Calculated properties

* MgZnS2 in Pna2_1, T = 300 K: DFT (r2SCAN) phonon thermal conductivity 13 W/(m K), κL (isotopically pure) 13 W/(m K), phonon thermal conductivity for a grain size of 100 nm 5.5 W/(m K), thermal diffusivity of the lattice 7.3 mm²/s, heat capacity at constant volume (Cv) 1.75 MJ/(m³ K), anharmonic phonon linewidth as a percentage of phonon frequency (weighted by heat capacity) 1.0
* BaTe2 in I4/mcm, T = 300 K: r2SCAN+rVV10 phonon thermal conductivity 1.6 W/(m K), κL (isotopically pure) 1.6 W/(m K), phonon thermal conductivity for a grain size of 100 nm 1.3 W/(m K), thermal diffusivity of the lattice 1.5 mm²/s, heat capacity at constant volume (Cv) 1.05 MJ/(m³ K), anharmonic phonon linewidth as a percentage of phonon frequency (weighted by heat capacity) 2.6
* Rb2NaVOF5 in I4mm, T = 300 K: r2SCAN+U κL along a 2.0 W/(m K), b-axis lattice thermal conductivity 2.0 W/(m K), κL,c 1.9 W/(m K)
* Ba2SeS in R-3m, T = 300 K: r2SCAN+rVV10 κL along a 5.2 W/(m K), b-axis lattice thermal conductivity 5.2 W/(m K), κL,c 5.6 W/(m K)